{"formula": "MnPt3Cu", "sg": "No. 63", "xc": "SevenNet-l3i5 (machine-learned potential)", "remark": "not the ground state; without LO-TO splitting", "maximum zone-center phonon frequency (no LO-TO splitting) [1/cm]": 301}
{"formula": "Sc2Ti2Sn2N", "sg": "No. 139", "xc": "MACE-MPA-0 (machine-learned potential)", "remark": "without LO-TO splitting", "maximum zone-center phonon frequency (no LO-TO splitting) [1/cm]": 328}
{"formula": "RhTeS2", "sg": "No. 166", "xc": "SevenNet-l3i5 (machine-learned potential)", "remark": "without LO-TO splitting", "maximum zone-center phonon frequency (no LO-TO splitting) [1/cm]": 337}
{"formula": "BaLa2Zn3", "sg": "No. 123", "xc": "PET-OMAD-S (machine-learned potential)", "remark": "doubtful: it relaxed to a cell whose proportions differ from the given one's by over 8%; without LO-TO splitting", "maximum zone-center phonon frequency (no LO-TO splitting) [1/cm]": 124}